First-principles data

compound	symmetry	case	theory	remark	E − E(P1̄ ordering) [meV/atom]
SnSiGe2O8	C2/m	C2/m order with 33% unlike pairs	MS2	doubtful: it includes the strain energy of another functional's geometry	25.16
monoclinic InSbTe₃	No. 12	-	SCAN	doubtful: it includes the strain energy of another functional's geometry	-0.589